Calculated properties

r2SCAN meta-GGA run on SrMg2RhZn in P4/mmm finished: permittivity at 633 nm (ε1) = 3.6, permittivity at 633 nm (ε2) = 11